When GeIrSe [P21/c] is calculated with r2SCAN+rVV10, the V/N is 18 Å³ per atom.
When AcBiF6 [Pm-3] is calculated with DFT-r2SCAN, the high-frequency dielectric constant is 3.55, the lowest zone-centre optical mode frequency is -147 cm⁻¹ and the ω$_{max}$(Γ) with LO–TO splitting is 526 cm⁻¹.
When orthorhombic SnPdSe [Pca2$_1$, no. 29] is calculated with r2SCAN+rVV10, the enthalpy of formation is -0.5 eV per atom.
When hexagonal NiSrP [P-6m2, no. 187] is calculated with DFT-PBEsol, the ρ(300 K) for 8 nm × 8 nm wire is 20.4 μΩ cm.
We ran DFT-HSE06 on cubic BiLi$_3$F$_6$ [Fm-3m, no. 225] and found that its high-frequency dielectric constant is 3.08, its lowest zone-centre optical mode frequency is -229 cm⁻¹ and its ω$_{max}$(Γ) with LO–TO splitting is 654 cm⁻¹.
We ran r2SCAN+rVV10 on tetragonal PbTlTe$_2$Br$_2$ [P4mm, no. 99] and found that its theoretical band-gap energy is 0.0 eV.
When CoMnO3 [R-3] is calculated with r2SCAN+U, the density ρ is 5.55 g/cc and the energy above the convex hull of competing phases is -26 meV per atom.
When rhombohedral Be$_{16}$CuTi$_2$ [R3m, no. 160] is calculated with DFT-r2SCAN, the V/N is 9 Å³ per atom.
We ran r2SCAN, from the optical spectrum on orthorhombic InHg$_2$Mg$_3$ [Pmma, no. 51] and found that its plasma frequency of the Drude term is 7.60 eV.
When Sr2HgSn [Fm-3m] is calculated with r2SCAN+rVV10, the V/N is 32 Å³ per atom.
We ran DFT-r2SCAN on orthorhombic calcium hafnium sulfide [Pnma, no. 62] and found that its density ρ is 4.78 g/cc, its energy above the convex hull of competing phases is 30 meV per atom and its cohesive energy per atom is 5.50 eV per atom.
When Li4Rh6PtGe6 [Im-3m] is calculated with DFT-r2SCAN, the magnetic moment is 0.0 Bohr magnetons per atom.
We ran DFT-r2SCAN on trigonal Tc$_3$WTaZr [P3m1, no. 156] and found that its enthalpy of formation is -0.4 eV per atom.
When triclinic Be$_2$LiKF$_6$ [P1, no. 1] is calculated with DFT-r2SCAN, the high-frequency dielectric constant is 1.82.
When rhombohedral indium selenoiodide [R3m, no. 160] is calculated with an optimally tuned hybrid (PBE-based, with a spin-orbit correction), the theoretical E$_g$,dir − E$_g$,fund (OT hybrid functional) is 0.00 eV.
When cubic SnRhLi$_2$ [F-43m, no. 216] is calculated with DFT-PBEsol, the ω$_{log}$ is 13.1 meV, the clean-limit London penetration depth is 35 nm, the ξ$_0$ (clean limit) is 5883 nm, the λ⟨ω²⟩ is 167 meV² and the thermodynamic critical magnetic field at 0 K is 1 mT.